Simulation summary

At the r²SCAN level, MgP2O6 in C2/m shows an effective mass of electrons of 0.47 mₑ.